Q: What does r2SCAN+rVV10 give for Mn_1 on Rh(100) (remark: this method missed its lab check on metal adatoms; the program warned about an electronic state)?
A: The adsorption energy from the free atom (negative if bound) is -4.220 eV.

Task: estimate the HSE06+D3(BJ)//r2SCAN+rVV10 result for a single Cl adatom on bare rutile TiO2(110) (remark: not checked against measurements; the program warned about an electronic state; may depend on the cell and k-mesh; depends on the slab's thickness).
Answer: adsorption energy from the free atom (negative if bound) -0.097 eV

Q: What does r2SCAN+rVV10 give for a single Au adatom on single-layer WSe₂ with its in-plane lattice constant expanded by 3% in both directions (remark: this method missed its lab check on metal adatoms)?
A: The adsorption energy from the free atom (negative if bound) is -0.970 eV.

Task: estimate the RPBE result for an isolated Mn adatom on Ir(111) under 1.5% biaxial compressive strain (remark: the same calculation in r2SCAN+rVV10 missed its lab check on metal adatoms).
Answer: adsorption energy from the free atom (negative if bound) -3.227 eV

Q: What does PBEsol give for a single Bi atom adsorbed on monolayer 1T-PtSe₂ (remark: the same calculation in r2SCAN+rVV10 missed its lab check on metal adatoms; a closer site of lower spin may have been missed)?
A: The adsorption energy from the free atom (negative if bound) is -0.874 eV.

Task: estimate the RPBE result for N_1 on W(211) (remark: not checked against measurements).
Answer: adsorption energy from the free atom (negative if bound) -6.365 eV

Q: What does RPBE give for Cr_1 on Ni(111) (remark: the same calculation in r2SCAN+rVV10 missed its lab check on metal adatoms)?
A: The adsorption energy from the free atom (negative if bound) is -2.359 eV.

Task: estimate the r2SCAN+rVV10 result for Cu_1 on Pt(100) (remark: this method missed its lab check on metal adatoms).
Answer: adsorption energy from the free atom (negative if bound) -4.404 eV